Formula; Case; Functional; Remark; out-of-plane IR intensity per cell [km/mol]
β-Si3N4(0001) with NH2 and NH coverages of 6.0 and 6.0 nm⁻²; band of the symmetric N-H stretch of weakly hydrogen-bonded NH2 bonded to Si (7 modes per cell) at the reacting site before the step N-H* + MoF6 → N-MoF5* + HF, 1.5 nm² surface cell; PBEsol; not checked against measurements; 15